* LaYbO<sub>3</sub> (100) (Pnma, #62), 6.0 Å film: DFT-r2SCAN surface energy 1.15 J/m²
* Fe<sub>3</sub>Al<sub>2</sub> (100) (Fdd2, #43), 8.6 Å film: HISS (remark: doubtful: it includes the strain energy of another functional's geometry) surface energy 1.70 J/m²
* ordered LaP<sub>0.2</sub>As<sub>0.8</sub> (100) (Immm, #71), 8.6 Å film: DFT (LDA) (remark: doubtful: it includes the strain energy of another functional's geometry) surface energy 1.31 J/m²
* AgAlSe2 (P42/m), (101) surface, 17.2 Å film: DFT (LDA) (remark: doubtful: it includes the strain energy of another functional's geometry) surface energy 0.37 J/m²
* Sc<sub>2</sub>Au<sub>4</sub>ZnGa (11-20) (R-3m, #166), 9.2 Å film: DFT-PBEsol surface energy 1.15 J/m²
* RhGa<sub>4</sub> (001) (P-42<sub>1</sub>c, #114), 9.7 Å film: DFT-HSE06 (remark: doubtful: it includes the strain energy of another functional's geometry) surface energy 1.12 J/m²
* K5LiSb2 (R-3m), (10-10) surface, 8.6 Å film: HISS (remark: doubtful: it includes the strain energy of another functional's geometry) surface energy 0.35 J/m²
* K2MgCoH6 (P-3m1), (11-20) surface, 5.7 Å film: DFT (LDA) (remark: doubtful: it includes the strain energy of another functional's geometry) surface energy 0.34 J/m²
* Zr<sub>2</sub>Te (100) (C2/m, #12), 22.8 Å film: r2SCAN+D3(BJ) surface energy 1.11 J/m²
* GdGa<sub>2</sub> (11-20) (P6/mmm, #191), 8.4 Å film: DFT-r2SCAN (remark: doubtful: it includes the strain energy of another functional's geometry) surface energy 1.39 J/m²
* CaLa2Zn (Immm), (001) surface, 12.3 Å film: N12 surface energy 1.02 J/m²
* Ag8Cu (P-1), (001) surface, 6.1 Å film: DFT-r2SCAN surface energy 1.10 J/m²